| Compound | Space group | System | Method | Remark | Result |
|---|---|---|---|---|---|
| amorphous In-Ga-Zn oxide (In:Ga:Zn = 2:3:1) | - | O atom (bonded to 1 In, 1 Ga and 2 Zn; 3.45 Å from the defect) at an O vacancy with one H 4.2 Å away (charge -1; as H on metal; the missing O was bonded to 2 In and 2 Ga; the metals nearest to the vacant site are In at 1.6 Å, Zn at 1.8 Å, Ga at 1.9 Å, Ga at 3.1 Å and Ga at 3.6 Å) | LAK on r2SCAN geometries | such values missed their lab check; a learned potential made the glass; it may ionize in a larger cell; metals trap two of the electrons, and in HSE06 such forms are almost never as stable as charge +1 | ¹⁷O NMR quadrupolar coupling parameter C_Q 2.69 MHz |
| isolated slab with 6 metal-atom layers built from bulk P21/c Hf₀.₅Zr₀.₅O₂ in the (010) orientation | - | ordering: alternating Hf/Zr planes, surface substitution: O → 2 F, substitutions per face per cell: 2, cell area: 27 Å² | r2SCAN+rVV10 | not checked against measurements | average bond distance in metal layer 1 counting from the face with the higher vacuum energy 2.084 angstrom; average bond distance in metal layer 2 counting from the face with the higher vacuum energy 2.134 angstrom; average bond distance in metal layer 3 counting from the face with the higher vacuum energy 2.132 angstrom; average bond distance in metal layer 4 counting from the face with the higher vacuum energy 2.131 angstrom; average bond distance in metal layer 5 counting from the face with the higher vacuum energy 2.131 angstrom; average bond distance in metal layer 6 counting from the face with the higher vacuum energy 2.113 angstrom |
| O vacancy near the amorphous Al₂O₃/β-Ga₂O₃(2̄01) interface | - | 3.3 Å from interface 1 on the β-Ga₂O₃ side, 3-fold Ga-coordinated site | r2SCAN | one site in one model; the same calculation in HSE06 missed its lab check | (+2/0) defect level above EV of β-Ga₂O₃ 2.13 eV |
| reactant complex of the gas-phase silylation Ni(tmeda)Cl2 + SiH2Cl2 → Ni(SiHCl2)(tmeda)Cl + HCl | - | triplet; tmeda: tetramethylethylenediamine | ωB97M-V//ωB97X-D3(BJ) | not checked against measurements | ΔH(298 K) relative to separated reactants -25.6 kJ/mol |
| aqueous conversion of [Mn(C2H5O7P2)(OH)(H2O)3]⁻ (octahedral, quintet, ligand bound by 2 phosphoryl O, protonated at alcohol O and phosphoryl O) to [Mn(C2H5O7P2)(OH)(H2O)2]⁻ (square pyramidal, quintet, ligand bound by 2 phosphoryl O, protonated at alcohol O and phosphoryl O) | - | balanced by liquid water; ligand, in any protonation state: 1-hydroxyethane-1,1-diphosphonate | ωB97M-V/SMD//B3LYP-D4 with no outer waters | not checked against measurements | standard-state Gibbs free energy change (25 °C) 11.8 kJ/mol |
| LaAlO₃ in the amorphous state | - | reaction La-O + H2 → La-H + H-O of one molecule with one La-O bond, a single bond of length 2.4 Å selected for low TS energy, target La bound to 7 O, departing O bound to 1 Al plus 2 La at 102° and 125° from the bond | r2SCAN+rVV10 | a learned potential made the glass; other bonds change too | zero-point energy correction to the reaction energy (relative to the free gas and the empty glass) 0.20 eV |
| alpha-alumina | R3̄c, No. 167 | N_O–Hf_Al, charge 0, atom: Hf with 5 O at 1.98 to 2.15 Å and 1 N at 2.01 Å, part of the defect | r2SCAN ΔSCF | such values missed their lab check, which had only other elements; the frozen core may make Hf's shifts 10 to 20% too large | Hf 4f core-level shift with respect to Hf_Al in the +1 charge state -1.26 eV; initial-state term of ΔEB(Hf 4f) (reference: Hf on the Al site, defect charge +1) -1.16 eV; final-state contribution to the Hf 4f core-level shift relative to Hf on the Al site in charge state +1 -0.10 eV |
| acetylacetone (enol) adsorbed on GaAs(110), with one OH on each top Ga and one H on each top As | - | molecular adsorption, coverage 0.74 nm⁻² | r2SCAN+rVV10 | the surface is metastable, as it has a lower form | net Bader charge of the adsorbate 0.01 e; shift in the local vacuum level above the surface upon adsorption -0.36 eV |
| molybdenum phosphide (MoP) | P6̄m2, No. 187 | dissolved Ni, chemical potentials bounded by the elemental phases or spontaneous vacancy formation, competing compounds not considered | RPBE on r2SCAN geometries | the same calculation in r2SCAN missed its lab check | activation energy for Mo-vacancy-mediated diffusion at equilibrium under Mo-rich conditions, referenced to the most stable site 5.89 eV; equilibrium Ea for Mo-vacancy-assisted diffusion from the ground-state site, P-rich 4.26 eV |
| Co(iPr-dad)2 adsorbed on Si-terminated CoSi2(111) precovered with 16.1 Si per nm² | - | 1.49 nm² cell, iPr-dad: 1,4-diisopropyl-1,4-diazabutadiene | r2SCAN+rVV10//rev-vdW-DF2 | the same calculation in rev-vdW-DF2 missed its lab check on clean surfaces | Ead (negative = bound) -1.66 eV |
| amorphous In-Ga-Zn-O (In:Ga:Zn = 5:1:6) | - | In atom (with a share of the trapped electrons; neighbours O at 2.14, 2.27, 2.34 and 2.42 Å; nearest metal Zn at 2.84 Å; 1.57 Å from the defect) at an O vacancy with one H 2.5 Å away (charge -1; as H on metal; the missing O was bonded to 2 In and 2 Zn; the metals nearest to the vacant site are In at 1.6 Å, In at 1.9 Å, In at 2.5 Å, Zn at 2.5 Å and Zn at 2.8 Å) | r2SCAN | a learned potential made the glass; it may ionize in a larger cell; metals trap two of the electrons, and in HSE06 such forms are almost never as stable as charge +1; includes a lasting rearrangement of the glass | gain ΔNs in sphere-integrated s-state occupation, referenced to the same atom in the defect-free system 0.16 |
| amorphous Hf2Si2O5N2 | - | reaction Si-O + HCl → Si-Cl + H-O of one molecule with one Si-O bond, at one 1.67 Å bond picked as typical, with the attacked Si bonded to 2 O and 2 N, and the leaving O to 2 Si at an angle of 129° to the bond, with the molecule beside it, before it reacts | r2SCAN+rVV10 | a learned potential made the glass; other bonds change too | r(Si_attacked–O_leaving) 1.73 angstrom; d(Si–Cl) between the attacked atom and the Cl from the molecule 3.02 angstrom; d(Cl_molecule–H_transferred) 1.30 angstrom; internuclear distance r from the migrating H to the leaving-group O 1.87 angstrom |
| bare Ru(0001) surface | - | ordered monolayer of the carboxylic acid C7H5F9O2 (R-COOH → RCOO* + ½ H2, R = 1H,1H,2H,2H-perfluorohexyl), molecules packed at 3.17 per nm², 2 to a cell | rev-vdW-DF2 | this kind of calculation missed its lab check | molecular layer thickness, taken as the vertical distance from the uncoated surface's top atom to the layer's top atom, H not counted 10.4 angstrom |
| amorphous Ga-Zn-O with Ga:Zn = 2:1 | - | Ga atom (bonded to 4 O; 3.41 Å from the defect) at an O vacancy holding two H (charge +2; as one H on metal and a hydroxyl; the missing O was bonded to 2 Ga and 1 Zn; nearest metals Zn at 1.7 Å, Ga at 1.8 Å, Ga at 3.1 Å, Ga at 3.3 Å and Ga at 3.3 Å) | r2SCAN | not checked against measurements; a learned potential made the glass; includes a lasting rearrangement of the glass; without the cell's charged background, about 0.2 eV higher per unit of positive charge; with the core hole its sign may differ | initial-state Ga 1s core-level shift (CLS) from the mean Ga binding energy in the defect-free film 0.31 eV; initial-state Ga 1s core-level shift (CLS) from the same atom's binding energy in the pristine structure -0.09 eV |
| Pca2₁ ZrO₂ with 6.25% Ba on cation sites, compensated by vacancies on 3.12% of O sites | - | in-plane lattice fixed to the polar phase's (001) plane at 0% biaxial strain, most stable orientation of this phase, one Zr₃₀Ba₂O₆₂ special quasirandom structure | r2SCAN | not checked against measurements | calculated band-gap energy (counting any defect levels) 4.18 eV |
| Zn₇MgSe₈ | F4̄3m, No. 216 | point defect Nb_Mg, ordered phase of the alloy | G0W0 from r2SCAN + r2SCAN relaxation energies | less sure for a partly filled d or f shell; a charge may not be stable; an unsure finite-size correction; the host's gap may be too narrow; not converged with the cell's size; not checked against measurements | (+3/+2) thermodynamic transition level above the valence band edge 0.47 eV |
| m-hafnium oxide | - | Ti_Hf–Mg_Hf, lowest formation energy configuration for each q | r2SCAN | not checked against measurements | relaxation volume of the defect with charge -2, electron chemical potential at the VBM -1.7 Å³; relaxation volume in charge state -2 with the Fermi level at the conduction band minimum -3.4 Å³; formation energy shift per percent of tensile biaxial (001) strain, q = -2, at EF = EV 52 meV/%; slope of defect formation energy vs. tensile strain, uniaxial stress along [100], charge -2, Fermi level at the valence band edge -63 meV/% |
| cluster of 4 Ir atoms on the bare monoclinic WO₃(001) surface | - | most favorable adsorption geometry found, cluster unreacted with the surface | r2SCAN+rVV10 | this method missed its lab check; an atom lies within the surface | energy released per atom when isolated adatoms aggregate into the cluster (positive if exothermic) 1.20 eV; energy required to detach a single atom from the cluster onto the bare surface as an isolated adatom 2.60 eV |
| clean Cu(111) surface | - | F atom (bonded to Sn, and to Cu of the surface; one of 3 alike) of intact adsorbed SnF4, 1.14 nm⁻² coverage | r2SCAN ΔSCF on r2SCAN+rVV10 geometries | its lab check passed, but had no case like this; partly dissociated, with a bond stretched by over 18% | binding energy of the F 1s photoemission line (zero at the Fermi level, calibrated using one measured line) 683.65 eV |
| ditantalum nitride (Ta₂N) | P3̄1m, No. 162 | vacancy-mediated migration of Fe, on the Ta sublattice, in a pair with one Ta vacancy | RPBE on r2SCAN geometries | not checked against measurements; activation energies built on it missed their lab check | Em in the (001) plane 3.02 eV; upper bound on the migration barrier for three-dimensional diffusion 3.32 eV; highest saddle-point energy for solute jumps, relative to the most stable solute–vacancy pair 1.68 eV |
| 4H-silicon carbide | P6₃mc, No. 186 | Vac_Si–S_C, 4H polytype, charge +1, spin 3/2, on the hexagonal site of Si and the quasi-cubic site of C, about Cs symmetry, nucleus: Si with 4 C at 1.84 to 1.89 Å, 1.84 Å from the atom with the most spin, mean of 4 alike | HSE06 | a state with opposed spins is lower; the ground state is unsure; the isotropic part lacks core polarization | ²⁹Si isotropic hf coupling (Axx + Ayy + Azz)/3 10.8 MHz; anisotropic ²⁹Si hyperfine constant b (A∥ = a + 2b) 0.21 MHz |
| CH₃CH(CH₃)NCHCHNC(CH₂)CH₃* → CH₃CH(CH₃)NCH* + CH₃C(CH₂)NCH* on the Ni/Si-terminated NiSi(010) surface (b < a < c) | - | - | RPBE//rev-vdW-DF2 | not checked against measurements; may include a sideways shift of the top layer, which this method favours | ΔEr (each adsorbed species calculated separately) 0.04 eV |
| a Si dangling bond (backed by two Si and one Ge) with added NH2 near the interface of HfO2/SiO2 on Si0.75Ge0.25(001) strained to Si | - | 0.5 Å into the Si0.75Ge0.25 from interface 1, the upper (001) face of Si0.75Ge0.25 against SiO2 | HISS | one site in one model; the site was built around H, so may be tight; a lower structure may be missing; its depth differs with its charge; not checked against measurements | BE relative to a free NH₂ radical (positive = bound), charge state 0 initial and final 3.95 eV; ΔEb (positive if bound) relative to a free NH₂ radical for EF = E_VBM(Si₀.₇₅Ge₀.₂₅) 3.95 eV; binding energy relative to an isolated NH₂ radical (positive if bound), EF at the middle of the Si₀.₇₅Ge₀.₂₅ gap 3.95 eV; E_bind (> 0 for bound) with respect to free NH₂•, EF at CBM(Si₀.₇₅Ge₀.₂₅) 3.67 eV |
| CH2CHNCH adsorbed on Al-terminated NiAl(100) | - | - | r2SCAN+rVV10//rev-vdW-DF2 | the same calculation in rev-vdW-DF2 missed its lab check | E_f [CH₄(g)/NH₃(g)/H₂(g) reference] 2.94 eV |